Relaxed structures from a DFT study of Ru(dmbd)(CO)3 adsorbed on Al-terminated RuAl(100) precovered with 16.1 H per nm²

They can include metastable forms and reference structures, such as a clean host or a free molecule. Learned potentials proposed many of the starting structures, and made any amorphous part.

A slab (Al72C9H36O3Ru55), relaxed in rev-vdW-DF2 with the first 72 atoms held:
175
Lattice="12.6974 0 0 0 12.6974 0 0 0 30" pbc="T T F"
Al 0 0 6
Al 4.233 0 6
Al 8.465 0 6
Al 2.116 2.116 6
Al 6.349 2.116 6
Al 10.581 2.116 6
Al 0 4.233 6
Al 4.233 4.233 6
Al 8.465 4.233 6
Al 2.116 6.349 6
Al 6.349 6.349 6
Al 10.581 6.349 6
Al 0 8.465 6
Al 4.233 8.465 6
Al 8.465 8.465 6
Al 2.116 10.581 6
Al 6.349 10.581 6
Al 10.581 10.581 6
Ru 2.116 0 7.496
Ru 6.349 0 7.496
Ru 10.581 0 7.496
Ru 0 2.116 7.496
Ru 4.233 2.116 7.496
Ru 8.465 2.116 7.496
Ru 2.116 4.233 7.496
Ru 6.349 4.233 7.496
Ru 10.581 4.233 7.496
Ru 0 6.349 7.496
Ru 4.233 6.349 7.496
Ru 8.465 6.349 7.496
Ru 2.116 8.465 7.496
Ru 6.349 8.465 7.496
Ru 10.581 8.465 7.496
Ru 0 10.581 7.496
Ru 4.233 10.581 7.496
Ru 8.465 10.581 7.496
Al 0 0 8.993
Al 4.233 0 8.993
Al 8.465 0 8.993
Al 2.116 2.116 8.993
Al 6.349 2.116 8.993
Al 10.581 2.116 8.993
Al 0 4.233 8.993
Al 4.233 4.233 8.993
Al 8.465 4.233 8.993
Al 2.116 6.349 8.993
Al 6.349 6.349 8.993
Al 10.581 6.349 8.993
Al 0 8.465 8.993
Al 4.233 8.465 8.993
Al 8.465 8.465 8.993
Al 2.116 10.581 8.993
Al 6.349 10.581 8.993
Al 10.581 10.581 8.993
Ru 2.116 0 10.489
Ru 6.349 0 10.489
Ru 10.581 0 10.489
Ru 0 2.116 10.489
Ru 4.233 2.116 10.489
Ru 8.465 2.116 10.489
Ru 2.116 4.233 10.489
Ru 6.349 4.233 10.489
Ru 10.581 4.233 10.489
Ru 0 6.349 10.489
Ru 4.233 6.349 10.489
Ru 8.465 6.349 10.489
Ru 2.116 8.465 10.489
Ru 6.349 8.465 10.489
Ru 10.581 8.465 10.489
Ru 0 10.581 10.489
Ru 4.233 10.581 10.489
Ru 8.465 10.581 10.489
Al 12.684 4.203 11.921
Al 2.115 6.358 11.912
Al 12.691 8.493 11.928
Al 8.469 0.001 11.979
Al 2.119 2.108 11.975
Al 6.347 2.114 11.973
Al 10.578 2.113 11.973
Al 4.263 4.222 11.957
Al 8.46 4.239 11.975
Al 6.353 6.353 11.965
Al 10.559 6.35 11.967
Al 4.252 8.476 11.957
Al 8.455 8.459 11.981
Al 2.121 10.589 11.962
Al 6.353 10.583 11.972
Al 10.578 10.581 11.973
Al 0.004 12.694 11.969
Al 4.225 12.696 11.984
Ru 2.151 4.289 13.436
Ru 0.029 6.341 13.403
Ru 2.116 0.015 13.542
Ru 6.344 0.005 13.508
Ru 0.002 2.107 13.512
Ru 4.222 2.137 13.527
Ru 8.467 2.125 13.518
Ru 6.339 4.228 13.521
Ru 10.579 4.236 13.521
Ru 4.148 6.347 13.485
Ru 8.475 6.351 13.549
Ru 2.151 8.407 13.485
Ru 6.321 8.474 13.545
Ru 10.58 8.459 13.531
Ru 4.243 10.559 13.54
Ru 8.47 10.572 13.519
Ru 12.694 10.586 13.531
Ru 10.591 12.695 13.527
Al 0.07 4.274 14.663
Al 0.059 8.396 14.67
Al 6.288 6.332 14.757
Al 2.114 10.539 14.772
Al 10.675 6.34 14.945
Al 0.009 0.015 14.978
Al 4.229 0.015 14.954
Al 8.463 0.006 14.95
Al 6.342 2.117 14.966
Al 10.578 2.116 14.961
Al 2.117 2.222 14.951
Al 8.464 4.237 14.97
Al 4.188 4.28 14.967
Al 4.163 8.391 14.981
Al 8.459 8.456 14.97
Al 6.367 10.606 14.961
Al 10.574 10.583 14.972
Al 2.053 6.328 15.063
H 2.118 0.044 15.207
H 6.346 0.012 15.174
H 4.247 2.12 15.192
H 8.465 2.125 15.185
H 12.682 2.104 15.18
H 6.347 4.21 15.188
H 10.573 4.216 15.189
H 8.484 6.349 15.215
H 6.331 8.543 15.204
H 10.573 8.476 15.201
H 4.313 10.573 15.199
H 8.477 10.575 15.186
H 12.689 10.588 15.203
H 10.591 12.695 15.194
H 2.062 2.276 16.55
H 10.752 6.332 16.547
H 6.387 10.627 16.547
H 4.236 12.676 16.548
H 8.473 12.695 16.54
H 6.349 2.113 16.555
H 10.636 2.167 16.552
H 4.289 4.247 16.566
H 8.439 4.258 16.562
H 8.432 8.457 16.565
H 10.636 10.523 16.565
H 0.021 12.675 16.57
O 6.163 6.443 16.683
H 0.486 8.518 16.734
O 2.228 10.541 16.718
C 1.825 6.091 17.083
C 5.234 7.1 17.093
H 0.845 5.572 17.184
C 2.978 9.745 17.234
H 2.606 5.374 17.377
C 0.53 8.113 17.776
Ru 4.011 8.306 17.803
H 12.335 7.476 17.89
C 1.787 7.299 17.957
H 0.432 8.994 18.418
C 5.336 9.305 18.773
H 3.879 5.792 18.94
C 2.485 7.451 19.219
O 6.101 9.921 19.367
C 3.671 6.729 19.454
H 1.635 9.341 19.964
C 1.989 8.368 20.317
H 4.195 6.88 20.398
H 1.153 7.876 20.842
H 2.786 8.547 21.05

A slab (Al72C9H36O3Ru55), relaxed in rev-vdW-DF2 with the first 72 atoms held:
175
Lattice="12.6974 0 0 0 12.6974 0 0 0 30" pbc="T T F"
Al 0 0 6
Al 4.233 0 6
Al 8.465 0 6
Al 2.116 2.116 6
Al 6.349 2.116 6
Al 10.581 2.116 6
Al 0 4.233 6
Al 4.233 4.233 6
Al 8.465 4.233 6
Al 2.116 6.349 6
Al 6.349 6.349 6
Al 10.581 6.349 6
Al 0 8.465 6
Al 4.233 8.465 6
Al 8.465 8.465 6
Al 2.116 10.581 6
Al 6.349 10.581 6
Al 10.581 10.581 6
Ru 2.116 0 7.496
Ru 6.349 0 7.496
Ru 10.581 0 7.496
Ru 0 2.116 7.496
Ru 4.233 2.116 7.496
Ru 8.465 2.116 7.496
Ru 2.116 4.233 7.496
Ru 6.349 4.233 7.496
Ru 10.581 4.233 7.496
Ru 0 6.349 7.496
Ru 4.233 6.349 7.496
Ru 8.465 6.349 7.496
Ru 2.116 8.465 7.496
Ru 6.349 8.465 7.496
Ru 10.581 8.465 7.496
Ru 0 10.581 7.496
Ru 4.233 10.581 7.496
Ru 8.465 10.581 7.496
Al 0 0 8.993
Al 4.233 0 8.993
Al 8.465 0 8.993
Al 2.116 2.116 8.993
Al 6.349 2.116 8.993
Al 10.581 2.116 8.993
Al 0 4.233 8.993
Al 4.233 4.233 8.993
Al 8.465 4.233 8.993
Al 2.116 6.349 8.993
Al 6.349 6.349 8.993
Al 10.581 6.349 8.993
Al 0 8.465 8.993
Al 4.233 8.465 8.993
Al 8.465 8.465 8.993
Al 2.116 10.581 8.993
Al 6.349 10.581 8.993
Al 10.581 10.581 8.993
Ru 2.116 0 10.489
Ru 6.349 0 10.489
Ru 10.581 0 10.489
Ru 0 2.116 10.489
Ru 4.233 2.116 10.489
Ru 8.465 2.116 10.489
Ru 2.116 4.233 10.489
Ru 6.349 4.233 10.489
Ru 10.581 4.233 10.489
Ru 0 6.349 10.489
Ru 4.233 6.349 10.489
Ru 8.465 6.349 10.489
Ru 2.116 8.465 10.489
Ru 6.349 8.465 10.489
Ru 10.581 8.465 10.489
Ru 0 10.581 10.489
Ru 4.233 10.581 10.489
Ru 8.465 10.581 10.489
Al 8.473 0.013 11.909
Al 8.459 4.238 11.949
Al 12.695 4.224 11.911
Al 6.35 6.339 11.941
Al 0.011 8.473 11.912
Al 4.229 8.469 11.943
Al 8.462 8.453 11.906
Al 2.109 10.583 11.94
Al 6.347 10.586 11.904
Al 4.22 0.005 11.964
Al 2.125 2.119 11.966
Al 6.342 2.125 11.957
Al 10.582 2.115 11.963
Al 4.243 4.221 11.966
Al 2.105 6.347 11.953
Al 10.581 6.345 11.957
Al 10.587 10.585 11.95
Al 0.009 12.694 11.952
Ru 2.118 0.015 13.53
Ru 6.339 0.019 13.508
Ru 4.238 2.12 13.539
Ru 8.468 2.148 13.511
Ru 12.695 2.091 13.511
Ru 2.133 4.235 13.512
Ru 6.357 4.219 13.524
Ru 10.559 4.237 13.528
Ru 0.006 6.35 13.513
Ru 8.46 6.33 13.544
Ru 4.21 6.359 13.465
Ru 6.334 8.467 13.539
Ru 10.588 8.467 13.523
Ru 4.222 10.559 13.525
Ru 8.477 10.584 13.541
Ru 12.686 10.596 13.541
Ru 10.604 12.689 13.536
Ru 2.138 8.456 13.556
Al 8.476 0.049 14.633
Al 0.004 4.212 14.623
Al 8.476 8.441 14.644
Al 6.323 10.609 14.64
Al 0.009 8.455 14.657
Al 6.273 6.306 14.761
Al 2.111 10.624 14.762
Al 4.227 0.022 14.938
Al 2.134 2.128 14.949
Al 10.585 2.121 14.941
Al 4.24 4.291 14.925
Al 10.582 6.329 14.935
Al 4.222 8.358 14.938
Al 0.01 0.024 14.971
Al 6.331 2.134 14.963
Al 8.459 4.224 14.977
Al 2.194 6.314 14.974
Al 10.593 10.593 14.968
H 2.116 0.032 15.202
H 0.006 2.123 15.19
H 4.233 2.145 15.21
H 8.461 2.133 15.19
H 2.077 4.196 15.187
H 6.377 4.206 15.197
H 10.586 4.229 15.209
H 8.426 6.353 15.227
H 12.696 6.351 15.19
H 2.134 8.464 15.231
H 10.628 8.459 15.21
H 6.422 8.605 15.23
H 4.295 10.526 15.199
H 0 10.583 15.223
H 8.386 10.587 15.249
H 6.395 12.677 15.201
H 10.596 12.695 15.216
H 10.58 2.116 16.542
H 2.061 2.18 16.547
H 4.298 4.242 16.528
H 10.624 6.386 16.544
H 4.292 12.603 16.535
H 6.418 2.049 16.555
H 8.441 4.266 16.572
H 10.543 10.513 16.573
H 0.024 12.667 16.566
O 6.186 6.506 16.706
H 0.55 8.645 16.672
O 2.204 10.617 16.719
C 1.963 6.129 17.007
C 5.218 7.164 17.028
H 1.03 5.529 17.116
C 2.967 9.847 17.249
H 2.798 5.483 17.317
H 12.376 7.364 17.571
C 0.519 8.075 17.634
Ru 4.04 8.413 17.771
C 1.818 7.335 17.867
H 0.272 8.847 18.371
C 5.444 9.418 18.566
H 3.935 5.936 18.979
O 6.296 10.073 18.987
C 2.469 7.547 19.146
C 3.674 6.883 19.45
H 1.522 9.426 19.801
C 1.903 8.479 20.198
H 4.146 7.081 20.412
H 1.074 7.971 20.719
H 2.672 8.718 20.944

A slab (Al72C9H36O3Ru55), relaxed in rev-vdW-DF2 with the first 72 atoms held:
175
Lattice="12.6974 0 0 0 12.6974 0 0 0 30" pbc="T T F"
Al 0 0 6
Al 4.233 0 6
Al 8.465 0 6
Al 2.116 2.116 6
Al 6.349 2.116 6
Al 10.581 2.116 6
Al 0 4.233 6
Al 4.233 4.233 6
Al 8.465 4.233 6
Al 2.116 6.349 6
Al 6.349 6.349 6
Al 10.581 6.349 6
Al 0 8.465 6
Al 4.233 8.465 6
Al 8.465 8.465 6
Al 2.116 10.581 6
Al 6.349 10.581 6
Al 10.581 10.581 6
Ru 2.116 0 7.496
Ru 6.349 0 7.496
Ru 10.581 0 7.496
Ru 0 2.116 7.496
Ru 4.233 2.116 7.496
Ru 8.465 2.116 7.496
Ru 2.116 4.233 7.496
Ru 6.349 4.233 7.496
Ru 10.581 4.233 7.496
Ru 0 6.349 7.496
Ru 4.233 6.349 7.496
Ru 8.465 6.349 7.496
Ru 2.116 8.465 7.496
Ru 6.349 8.465 7.496
Ru 10.581 8.465 7.496
Ru 0 10.581 7.496
Ru 4.233 10.581 7.496
Ru 8.465 10.581 7.496
Al 0 0 8.993
Al 4.233 0 8.993
Al 8.465 0 8.993
Al 2.116 2.116 8.993
Al 6.349 2.116 8.993
Al 10.581 2.116 8.993
Al 0 4.233 8.993
Al 4.233 4.233 8.993
Al 8.465 4.233 8.993
Al 2.116 6.349 8.993
Al 6.349 6.349 8.993
Al 10.581 6.349 8.993
Al 0 8.465 8.993
Al 4.233 8.465 8.993
Al 8.465 8.465 8.993
Al 2.116 10.581 8.993
Al 6.349 10.581 8.993
Al 10.581 10.581 8.993
Ru 2.116 0 10.489
Ru 6.349 0 10.489
Ru 10.581 0 10.489
Ru 0 2.116 10.489
Ru 4.233 2.116 10.489
Ru 8.465 2.116 10.489
Ru 2.116 4.233 10.489
Ru 6.349 4.233 10.489
Ru 10.581 4.233 10.489
Ru 0 6.349 10.489
Ru 4.233 6.349 10.489
Ru 8.465 6.349 10.489
Ru 2.116 8.465 10.489
Ru 6.349 8.465 10.489
Ru 10.581 8.465 10.489
Ru 0 10.581 10.489
Ru 4.233 10.581 10.489
Ru 8.465 10.581 10.489
Al 8.492 0.04 11.94
Al 12.695 4.23 11.918
Al 10.577 6.336 11.923
Al 8.443 8.437 11.918
Al 6.312 10.557 11.93
Al 10.613 10.608 11.933
Al 2.116 2.107 11.966
Al 6.355 2.14 11.955
Al 10.576 2.124 11.967
Al 4.254 4.238 11.972
Al 8.456 4.215 11.977
Al 6.335 6.349 11.976
Al 2.132 6.358 11.97
Al 0.023 8.478 11.96
Al 4.221 8.459 11.984
Al 2.108 10.577 11.987
Al 0.012 12.68 11.969
Al 4.213 12.694 11.97
Ru 10.586 8.502 13.445
Ru 8.462 10.598 13.382
Ru 6.372 12.687 13.433
Ru 10.601 0.005 13.494
Ru 4.227 2.115 13.519
Ru 12.696 2.093 13.509
Ru 2.143 4.232 13.501
Ru 8.433 6.333 13.526
Ru 0.013 6.363 13.517
Ru 4.24 6.351 13.545
Ru 2.094 8.461 13.55
Ru 4.229 10.572 13.525
Ru 2.118 12.693 13.531
Ru 8.481 2.091 13.592
Ru 6.359 4.229 13.561
Ru 10.562 4.234 13.556
Ru 6.341 8.482 13.571
Ru 12.682 10.573 13.559
Al 0.027 4.216 14.633
Al 10.565 6.441 14.656
Al 8.524 8.524 14.656
Al 6.33 2.058 14.792
Al 10.522 10.572 14.843
Al 6.398 10.673 14.78
Al 8.44 12.599 14.853
Al 4.291 12.684 14.901
Al 2.124 2.098 14.954
Al 10.597 2.095 14.975
Al 4.235 4.232 14.965
Al 8.456 4.22 14.995
Al 2.129 6.355 14.969
Al 6.335 6.356 14.993
Al 4.202 8.464 14.964
Al 12.633 8.473 14.984
Al 2.112 10.584 14.971
Al 0.014 12.683 14.968
H 10.671 0.051 15.149
H 2.147 0.001 15.198
H 0.003 2.1 15.185
H 4.201 2.128 15.188
H 2.122 4.228 15.177
H 6.349 4.214 15.231
H 10.626 4.292 15.242
H 0.014 6.294 15.201
H 4.233 6.342 15.214
H 8.446 6.33 15.204
H 2.067 8.463 15.217
H 6.314 8.49 15.242
H 4.194 10.56 15.188
H 12.678 10.594 15.229
H 8.511 2.063 15.26
H 2.064 2.172 16.547
H 4.304 12.676 16.502
H 10.629 2.108 16.575
H 4.242 4.198 16.558
H 8.494 4.248 16.594
H 2.054 6.271 16.561
H 6.405 6.412 16.588
H 12.559 8.428 16.583
H 4.215 8.478 16.56
H 2.139 10.589 16.566
C 9.049 11.621 16.578
H 12.663 12.688 16.562
O 6.323 1.939 16.744
O 10.046 10.844 16.669
H 5.327 10.5 16.917
C 6.77 0.91 17.191
H 6.789 9.494 17.395
C 6.256 10.447 17.505
Ru 7.664 12.149 17.939
H 4.09 11.755 18.436
H 8.421 9.57 18.503
C 8.854 0.622 18.888
C 6.031 10.93 18.86
C 8.399 10.45 19.148
C 4.665 11.374 19.29
O 9.573 1.266 19.511
H 4.119 10.501 19.688
H 9.309 10.579 19.739
C 7.166 10.905 19.73
H 4.692 12.143 20.072
C 7.105 11.389 21.151
H 6.433 12.246 21.284
H 8.105 11.667 21.509
H 6.74 10.573 21.796

A slab (Al72C9H36O3Ru55), relaxed in rev-vdW-DF2 with the first 72 atoms held:
175
Lattice="12.6974 0 0 0 12.6974 0 0 0 30" pbc="T T F"
Al 0 0 6
Al 4.233 0 6
Al 8.465 0 6
Al 2.116 2.116 6
Al 6.349 2.116 6
Al 10.581 2.116 6
Al 0 4.233 6
Al 4.233 4.233 6
Al 8.465 4.233 6
Al 2.116 6.349 6
Al 6.349 6.349 6
Al 10.581 6.349 6
Al 0 8.465 6
Al 4.233 8.465 6
Al 8.465 8.465 6
Al 2.116 10.581 6
Al 6.349 10.581 6
Al 10.581 10.581 6
Ru 2.116 0 7.496
Ru 6.349 0 7.496
Ru 10.581 0 7.496
Ru 0 2.116 7.496
Ru 4.233 2.116 7.496
Ru 8.465 2.116 7.496
Ru 2.116 4.233 7.496
Ru 6.349 4.233 7.496
Ru 10.581 4.233 7.496
Ru 0 6.349 7.496
Ru 4.233 6.349 7.496
Ru 8.465 6.349 7.496
Ru 2.116 8.465 7.496
Ru 6.349 8.465 7.496
Ru 10.581 8.465 7.496
Ru 0 10.581 7.496
Ru 4.233 10.581 7.496
Ru 8.465 10.581 7.496
Al 0 0 8.993
Al 4.233 0 8.993
Al 8.465 0 8.993
Al 2.116 2.116 8.993
Al 6.349 2.116 8.993
Al 10.581 2.116 8.993
Al 0 4.233 8.993
Al 4.233 4.233 8.993
Al 8.465 4.233 8.993
Al 2.116 6.349 8.993
Al 6.349 6.349 8.993
Al 10.581 6.349 8.993
Al 0 8.465 8.993
Al 4.233 8.465 8.993
Al 8.465 8.465 8.993
Al 2.116 10.581 8.993
Al 6.349 10.581 8.993
Al 10.581 10.581 8.993
Ru 2.116 0 10.489
Ru 6.349 0 10.489
Ru 10.581 0 10.489
Ru 0 2.116 10.489
Ru 4.233 2.116 10.489
Ru 8.465 2.116 10.489
Ru 2.116 4.233 10.489
Ru 6.349 4.233 10.489
Ru 10.581 4.233 10.489
Ru 0 6.349 10.489
Ru 4.233 6.349 10.489
Ru 8.465 6.349 10.489
Ru 2.116 8.465 10.489
Ru 6.349 8.465 10.489
Ru 10.581 8.465 10.489
Ru 0 10.581 10.489
Ru 4.233 10.581 10.489
Ru 8.465 10.581 10.489
Al 8.49 0.033 11.941
Al 4.249 4.224 11.911
Al 12.688 4.232 11.91
Al 10.572 6.351 11.921
Al 4.229 8.473 11.919
Al 6.315 10.557 11.929
Al 10.61 10.587 11.94
Al 4.212 0 11.956
Al 2.115 2.104 11.961
Al 6.358 2.135 11.95
Al 10.578 2.122 11.955
Al 8.458 4.228 11.972
Al 6.347 6.35 11.967
Al 2.118 6.356 11.953
Al 8.465 8.432 11.956
Al 12.689 8.478 11.964
Al 2.107 10.584 11.98
Al 0.022 12.68 11.966
Ru 8.453 10.576 13.383
Ru 6.367 12.682 13.43
Ru 2.127 0 13.547
Ru 10.61 0.016 13.469
Ru 0.008 2.097 13.514
Ru 4.229 2.1 13.53
Ru 2.123 4.237 13.503
Ru 10.558 4.216 13.537
Ru 4.237 6.349 13.516
Ru 0.008 6.363 13.543
Ru 2.086 8.457 13.541
Ru 10.572 8.499 13.54
Ru 4.236 10.594 13.521
Ru 8.481 2.096 13.584
Ru 6.372 4.224 13.571
Ru 8.427 6.355 13.552
Ru 6.357 8.485 13.573
Ru 12.69 10.575 13.559
Al 0.003 4.209 14.635
Al 10.553 6.369 14.639
Al 4.211 8.477 14.648
Al 4.235 4.225 14.652
Al 6.354 2.027 14.792
Al 10.509 10.637 14.824
Al 6.431 10.691 14.822
Al 8.451 12.598 14.812
Al 8.459 8.543 14.931
Al 4.301 12.682 14.916
Al 2.113 2.088 14.957
Al 10.594 2.083 14.965
Al 8.464 4.222 14.993
Al 2.115 6.351 14.957
Al 6.355 6.359 14.988
Al 12.686 8.489 14.987
Al 2.11 10.601 14.962
Al 0.012 12.684 14.957
H 10.674 0.061 15.127
H 2.151 0.004 15.216
H 0.002 2.105 15.193
H 4.212 2.155 15.211
H 2.143 4.229 15.188
H 10.621 4.253 15.229
H 4.23 6.341 15.201
H 12.656 6.31 15.236
H 8.464 6.369 15.23
H 2.115 8.462 15.221
H 6.255 8.486 15.249
H 10.584 8.496 15.218
H 4.212 10.535 15.194
H 12.639 10.583 15.233
H 8.516 2.068 15.254
H 6.318 4.191 15.254
H 8.485 8.478 16.532
C 9.008 11.634 16.54
H 4.287 12.68 16.518
H 10.627 2.101 16.566
H 2.12 2.226 16.554
H 8.501 4.251 16.592
H 2.17 6.287 16.559
H 6.238 6.372 16.588
H 12.615 8.43 16.584
H 2.201 10.523 16.56
O 10.042 10.899 16.645
H 12.672 12.695 16.552
O 6.318 1.917 16.75
H 5.141 10.508 16.941
C 6.719 0.866 17.202
H 6.59 9.429 17.361
C 6.086 10.393 17.492
Ru 7.574 12.072 17.914
H 8.282 9.477 18.374
H 4.02 11.793 18.509
C 8.797 0.49 18.866
C 5.939 10.887 18.859
C 8.297 10.321 19.066
C 4.608 11.383 19.341
O 9.536 1.108 19.497
H 9.227 10.415 19.632
C 7.097 10.798 19.692
H 4.037 10.536 19.76
H 4.694 12.148 20.123
C 7.096 11.26 21.123
H 6.461 12.139 21.292
H 8.116 11.495 21.453
H 6.721 10.447 21.766

A slab (Al72C9H36O3Ru55), relaxed in rev-vdW-DF2 with the first 72 atoms held:
175
Lattice="12.6974 0 0 0 12.6974 0 0 0 30" pbc="T T F"
Al 0 0 6
Al 4.233 0 6
Al 8.465 0 6
Al 2.116 2.116 6
Al 6.349 2.116 6
Al 10.581 2.116 6
Al 0 4.233 6
Al 4.233 4.233 6
Al 8.465 4.233 6
Al 2.116 6.349 6
Al 6.349 6.349 6
Al 10.581 6.349 6
Al 0 8.465 6
Al 4.233 8.465 6
Al 8.465 8.465 6
Al 2.116 10.581 6
Al 6.349 10.581 6
Al 10.581 10.581 6
Ru 2.116 0 7.496
Ru 6.349 0 7.496
Ru 10.581 0 7.496
Ru 0 2.116 7.496
Ru 4.233 2.116 7.496
Ru 8.465 2.116 7.496
Ru 2.116 4.233 7.496
Ru 6.349 4.233 7.496
Ru 10.581 4.233 7.496
Ru 0 6.349 7.496
Ru 4.233 6.349 7.496
Ru 8.465 6.349 7.496
Ru 2.116 8.465 7.496
Ru 6.349 8.465 7.496
Ru 10.581 8.465 7.496
Ru 0 10.581 7.496
Ru 4.233 10.581 7.496
Ru 8.465 10.581 7.496
Al 0 0 8.993
Al 4.233 0 8.993
Al 8.465 0 8.993
Al 2.116 2.116 8.993
Al 6.349 2.116 8.993
Al 10.581 2.116 8.993
Al 0 4.233 8.993
Al 4.233 4.233 8.993
Al 8.465 4.233 8.993
Al 2.116 6.349 8.993
Al 6.349 6.349 8.993
Al 10.581 6.349 8.993
Al 0 8.465 8.993
Al 4.233 8.465 8.993
Al 8.465 8.465 8.993
Al 2.116 10.581 8.993
Al 6.349 10.581 8.993
Al 10.581 10.581 8.993
Ru 2.116 0 10.489
Ru 6.349 0 10.489
Ru 10.581 0 10.489
Ru 0 2.116 10.489
Ru 4.233 2.116 10.489
Ru 8.465 2.116 10.489
Ru 2.116 4.233 10.489
Ru 6.349 4.233 10.489
Ru 10.581 4.233 10.489
Ru 0 6.349 10.489
Ru 4.233 6.349 10.489
Ru 8.465 6.349 10.489
Ru 2.116 8.465 10.489
Ru 6.349 8.465 10.489
Ru 10.581 8.465 10.489
Ru 0 10.581 10.489
Ru 4.233 10.581 10.489
Ru 8.465 10.581 10.489
Al 4.257 0.001 11.924
Al 12.676 0.014 11.932
Al 2.098 2.142 11.935
Al 4.25 8.446 11.936
Al 2.121 10.584 11.914
Al 6.376 2.117 11.97
Al 10.578 2.119 11.983
Al 0.002 4.236 11.986
Al 8.466 4.23 11.989
Al 4.231 4.251 11.968
Al 2.117 6.332 11.97
Al 6.347 6.349 11.982
Al 10.585 6.348 11.989
Al 12.668 8.433 11.952
Al 8.47 8.472 11.986
Al 6.369 10.581 11.978
Al 10.554 10.581 11.978
Al 8.463 12.695 11.978
Ru 4.248 2.118 13.441
Ru 2.087 8.478 13.431
Ru 0.017 10.548 13.439
Ru 2.12 12.68 13.448
Ru 10.572 0 13.525
Ru 8.457 2.109 13.537
Ru 6.333 4.226 13.537
Ru 10.594 4.228 13.535
Ru 2.118 4.256 13.544
Ru 4.229 6.333 13.535
Ru 0.017 6.363 13.544
Ru 8.461 6.354 13.522
Ru 6.345 8.474 13.54
Ru 10.601 8.478 13.535
Ru 4.218 10.601 13.463
Ru 6.353 12.693 13.535
Ru 0.007 2.111 13.563
Ru 8.46 10.586 13.551
Al 4.198 0.025 14.724
Al 2.197 2.084 14.694
Al 4.155 8.509 14.688
Al 2.112 10.559 14.742
Al 0.031 12.606 14.694
Al 6.297 2.114 14.979
Al 10.568 2.12 14.985
Al 0.006 4.248 14.992
Al 4.225 4.171 14.987
Al 8.464 4.231 14.965
Al 6.347 6.347 14.973
Al 2.125 6.429 14.98
Al 10.585 6.358 14.966
Al 0.04 8.506 14.995
Al 8.48 8.475 14.966
Al 6.286 10.581 14.974
Al 10.64 10.579 14.966
Al 8.467 12.692 14.991
H 10.555 0.018 15.191
H 0.008 2.098 15.237
H 8.436 2.11 15.203
H 10.585 4.236 15.202
H 2.102 4.327 15.208
H 6.36 4.254 15.201
H 4.252 6.283 15.201
H 8.462 6.352 15.187
H 12.691 6.352 15.208
H 6.367 8.451 15.207
H 10.591 8.452 15.199
H 8.461 10.588 15.217
H 6.41 12.691 15.199
H 8.461 0.008 16.58
H 6.258 2.057 16.572
H 10.616 2.059 16.576
H 0.054 4.205 16.584
H 4.185 4.155 16.582
H 8.452 4.234 16.554
H 6.304 6.389 16.565
H 10.593 6.366 16.553
H 2.18 6.495 16.574
H 0.057 8.497 16.587
H 8.497 8.466 16.558
H 6.21 10.588 16.572
H 10.687 10.64 16.56
H 8.231 10.366 18.13
H 7.036 8.621 18.194
O 9.631 5.547 19.145
O 12.101 9.483 19.139
C 8.291 10.902 19.085
H 9.194 11.528 19.073
H 7.423 11.582 19.136
H 6.482 7.255 19.191
C 6.637 8.342 19.177
H 5.646 8.818 19.288
C 11.188 8.987 19.638
C 9.671 6.58 19.651
C 7.518 8.774 20.314
C 8.289 9.986 20.275
Ru 9.678 8.267 20.584
H 9.816 11.086 21.334
C 9.119 10.25 21.419
H 7.21 6.965 21.451
C 7.669 7.955 21.484
C 10.622 7.686 22.139
H 8.743 10.085 22.429
H 7.689 8.402 22.479
O 11.139 7.369 23.12
